Simulation summary

SbSI (space group No. 62), (001) biaxial strain, ε = +2% by PBE+D3(BJ) (remark: doubtful) => hole effective mass (harmonic mean over directions) 0.470 mₑ
Y2TaNbO8 (space group C2), +1.2% biaxial strain in the (010) plane by PBEsol => hole effective mass (harmonic mean over directions) 1.775 mₑ, E_strained − E_unstrained 3.537 meV atom⁻¹, half-trace of the in-plane stress tensor (compression negative) 4.121 GPa
BaSrZr₂O₆ (space group No. 25) by RPBE => hole effective mass (harmonic mean over directions) 1.389 mₑ
GaBP₂ (space group No. 160), (0001) biaxial strain, ε∥ = +1.6%, ε⊥ = 0 by PBE => hole effective mass (harmonic mean over directions) 0.251 mₑ, E_strained − E_unstrained 6.001 meV atom⁻¹, half-trace of the in-plane stress tensor (compression negative) 3.653 GPa
Sn₂SeTe, nanosheet by PBEsol => hole effective mass (harmonic mean over directions) 0.065 mₑ
Ba3ZrTi2O9 (space group Pmm2) by r2SCAN+rVV10 (remark: doubtful) => hole effective mass (harmonic mean over directions) 1.344 mₑ
corundum-type In₂O₃ (space group No. 167), +4.5% shear, axes [11̄00] and [0001] by PBEsol (remark: doubtful: two programs disagree under PBEsol) => hole effective mass (harmonic mean over directions) 1.552 mₑ
Cu₂ZnZrS₄ (space group No. 82) by PBE (remark: doubtful) => hole effective mass (harmonic mean over directions) 0.880 mₑ
elpasolite Cs₂NaBiF₆ (space group No. 225), with the lattice vectors of Cs₂NaYF₆ by PBE (remark: doubtful) => hole effective mass (harmonic mean over directions) 5.540 mₑ
Li₂ScSbS₄ (space group No. 12) by PBE => hole effective mass (harmonic mean over directions) 0.598 mₑ
PbZnS₂ (space group No. 8), (010) biaxial strain, ε = +1.5% by LDA => hole effective mass (harmonic mean over directions) 0.499 mₑ
NaMgBO₃ (space group No. 15), ε_[100] = -1%, uniaxial by PBEsol (remark: doubtful) => hole effective mass (harmonic mean over directions) 1.691 mₑ
HfZrGe2O8 (space group Amm2) by PBEsol (remark: doubtful) => hole effective mass (harmonic mean over directions) 1.539 mₑ
LaScAl₂O₆ (space group No. 164), (101̄0) biaxial strain, ε∥ = +1%, ε⊥ = 0 by r2SCAN => hole effective mass (harmonic mean over directions) 1.743 mₑ, E_strained − E_unstrained 3.052 meV atom⁻¹, half-trace of the in-plane stress tensor (compression negative) 4.040 GPa
LaPb2TaO6 (space group C2/m) by PBE => hole effective mass (harmonic mean over directions) 0.900 mₑ
In₄AlGaSe₃S₃ (space group No. 8), (001) biaxial strain, ε = -1% by LDA => hole effective mass (harmonic mean over directions) 0.383 mₑ